Computed values

Formula, System, Theory, Remark, log K for binding at 25 °C
ligand substitution [In(H2O)6]³⁺ + C6H8N3O2⁻ → [In(C6H8N3O2)(H2O)3]²⁺ + 3 H2O in water, "ligand, in any protonation state: L-histidinate", LC-ωPBE-D3(BJ)/SMD//B3LYP-D4 with no outer waters, the same calculation in ωB97M-V/SMD missed its lab check; the method's mean absolute error on like measurements is 8.8 log units, 29.2
complexation equilibrium [Cu(H2O)6]²⁺ + C2H3O2⁻ ⇌ [Cu(C2H3O2)(H2O)5]⁺ + H2O in water, "ligand, in any protonation state: acetate", ωB97M-V/C-PCM//B3LYP-D4 with no outer waters, the same calculation in ωB97M-V/SMD missed its lab check, 15.9
[Bi(H2O)8]^3+ + HPO4^2- = [Bi(H2PO4)(OH)(H2O)4]^+ + 3 H2O (aqueous), "ligand, in any protonation state: phosphate", ωB97M-V/SMD//B3LYP-D4 with 12 explicit outer waters plus a DLPNO-CCSD(T) correction found without them, the same calculation in ωB97M-V/SMD missed its lab check; the method's mean absolute error on like measurements is 2.3 log units, 9.1
aqueous equilibrium [CoCl3(H2O)3]⁻ + Cl⁻ ⇌ [CoCl4]²⁻ + 3 H2O, -, PBE0-D3(BJ)/SMD//B3LYP-D4 with no outer waters, the same calculation in ωB97M-V/SMD missed its lab check; the method's mean absolute error on like measurements is 8.8 log units, 11.6